| Formula | Space group | System | experiment | Theory | Remark | Result |
|---|---|---|---|---|---|---|
| La4Ni3PdZn2 | Cm | - | - | DFT (r2SCAN) | - | mean density of states in a window of roughly ±0.4 eV centred on EF 0.747 states/eV per atom; VRH shear modulus G 19.95 GPa; E_VRH 55.02 GPa; highest zone-center phonon frequency of the computed cell 179.6 cm⁻¹; mixing enthalpy with respect to Immm La2Ni2Zn and Immm La2Pd2Zn 3.175 meV per atom; Poisson's ratio (Voigt–Reuss–Hill average) 0.379 |
| MgCd2Zn2Se5 | R3m | neutral Se vacancy (next to 1 Cd and 3 Mg), 40-atom cell | - | hybrid DFT (HSE06) | - | computed largest energy gap near the Fermi level 1.930 eV; computed energy gap between occupied and unoccupied states 1.930 eV |
| Zr3Pd4Sb4 | I-42m | neutral zirconium vacancy defect (site 2 of 2), 33-atom cell | - | hybrid DFT (HSE06) | - | computed largest energy gap near the Fermi level 0.290 eV; computed energy gap between occupied and unoccupied states 0.000 eV |
| HfPdCuIn | F-43m | palladium-site manganese, 1 in 8 | - | hybrid DFT (HSE06) | - | mean density of states in a window of roughly ±0.4 eV centred on EF 0.293 states/eV per atom; spin polarisation near the Fermi level -15.98 %; net μ_spin per cell 4.538 Bohr magnetons; highest spin moment of any atom 4.327 Bohr magnetons |
| CaMgAu2 (11-20) | R-3m | 9.3 Å film | - | PET-MAD-S 1.6 (machine-learned potential) | - | surface energy 0.89 J/m2 |
| Zr3NbGa2C2 | P3m1 | - | - | PBEsol+DMFT | - | largest persistent d-electron local moment in the paramagnet 0.089 Bohr magnetons; largest instantaneous d-shell moment m_inst 1.695 Bohr magnetons |
| WPd4Au (110) | Pmmm | 9.1 Å film | - | r2SCAN+D3(BJ)-ATM+SOC | - | mean density of states in a window of roughly ±0.2 eV centred on EF 0.567 states/eV per atom |
| CoAlF6 (10-10) | R-3 | 4.3 Å film | - | DFT (r2SCAN) | doubtful: the cells may differ in a second way, such as a distortion that only some of them made, so their differences needn't come from the stated change | CBM depth below vacuum 8.56 eV |
| Rh3Pt5 | C2 | neutral Pt vacancy (next to 8 Pt and 4 Rh), 32-atom cell, Rh-rich | - | PET-OMat-S (machine-learned potential) | - | formation energy 1.07 eV |
| PdSeI2 | P-1 | - | - | hybrid DFT (HSE06) | - | computed direct gap Eg,dir 0.985 eV |
| NiAs-type MgSe (11-20) | - | 11.5 Å film | bulk MgSe (zinc blende, F-43m): band gap 4.05 eV (300 K) | DFT (LDA) | - | computed E_gap 2.00 eV |
| MgMnRh2 | P4/mmm | manganese-site chromium, 1 in 8 | - | PBEsol+DMFT | - | largest persistent d-electron local moment in the paramagnet 3.760 Bohr magnetons; largest instantaneous d-shell moment m_inst 3.896 Bohr magnetons |
| Zr3TaSe7Te | Cm | - | - | DFT (r2SCAN) | - | mean density of states in a window of roughly ±0.4 eV centred on EF 0.315 states/eV per atom |
| GaSi2P | I-42d | - | - | hybrid DFT (HSE06) | - | crystal density 3.257 g cm⁻³; mean nearest-neighbor separation 2.328 Å; lattice parameter a 5.453 Å; cell length c 10.76 Å; average distance from Ga to its 4 nearest neighbors 2.398 Å |
| PrC3O6H3 | R3m | - | - | HSE12s | - | computed energy gap between occupied and unoccupied states 6.118 eV; highest spin moment of any atom 1.907 Bohr magnetons |
| V7Sn (100) | I4/mmm | 6.4 Å film | - | DFT (LDA) | - | mean density of states in a window of roughly ±0.2 eV centred on EF 1.618 states/eV per atom |
| TiMnRuSn | F-43m | - | - | MACE-MPA-0 (machine-learned potential) | without LO-TO splitting | top zone-centre optical mode 245 cm⁻¹ |
| ScSbSe2Te | P1 | tellurium-site chlorine (next to 2 Sb and 1 Sc), 1 in 6 | - | HSE06+D3(BJ) | - | substitution energy 0.05 eV |
| YNi2Zn4 | - | (100) slab, about 10 Å thick (on the ordered crystal's own axes), with Hg for the outermost Zn | - | mBEEF | - | work function φ 4.51 eV |
| β-Lu2Si2O7 | - | lutetium-site tin, 1 in 6 | - | hybrid DFT (HSE06) | - | lattice parameter a 6.784 Å; length of lattice vector b 8.873 Å; cell length c 4.719 Å; ⟨dNN⟩ (dopant site, 6-fold coordination) 2.255 Å; change in average atomic volume 0.094 % |
| K2CdSnS4 (001) | I-42m | 13.4 Å film | - | HSE12s | - | CBM depth below vacuum 5.34 eV |
| Ga3Al2P4Sb (010) | Cm | 5.9 Å film | - | hybrid DFT (HSE06) | - | surface energy 0.84 J/m2 |
| ScPd2Zn3 | P6/mmm | zinc-site gold, 1 in 18 | - | WC | - | mean density of states in a window of roughly ±0.4 eV centred on EF 0.537 states/eV per atom |
| MgPSe3 | R-3 | 2D sheet, 2 layers | - | HSEsol | - | computed direct gap Eg,dir 2.998 eV |
| MnB | Cmcm | manganese-site lutetium, 8.33% Lu | - | PBEsol+DMFT | - | largest persistent d-electron local moment in the paramagnet 1.570 Bohr magnetons; largest instantaneous d-shell moment m_inst 2.419 Bohr magnetons |
| rutile WO2 | P4_2/mnm | oxygen-site sulfur, 12.5% S | - | DFT (r2SCAN) | doubtful: the cells may differ in a second way, such as a distortion that only some of them made, so their differences needn't come from the stated change | mean density of states in a window of roughly ±0.4 eV centred on EF 0.301 states/eV per atom |
| YAuCuIn | - | (110) slab, about 10 Å thick, with Pt for the outermost Au | - | DFT (LDA) | doubtful | mean density of states in a window of roughly ±0.2 eV centred on EF 0.604 states/eV per atom |
| MgP4 | P21/c | - | - | r2SCAN+rVV10 | - | median optical transition energy E_med 4.834 eV |
| MgZnGa4O8 | R3m | neutral O vacancy (next to 3 Ga and 1 Mg), 28-atom cell, from the pure elements | - | DFT-PBEsol | - | formation energy 4.74 eV |
| SiO2 | P6_322 | silicon-site antimony, 1 in 12 | - | DFT (r2SCAN) | doubtful | substitution energy 6.91 eV |
| Cu2Si | P-62m | neutral hydrogen interstitial, 27-atom cell | - | MVS | - | mean density of states in a window of roughly ±0.4 eV centred on EF 0.234 states/eV per atom |
| Ru5GeSi4 (110) | P4/mmm | 4.1 Å film | - | AM05 | - | computed E_gap 0.00 eV |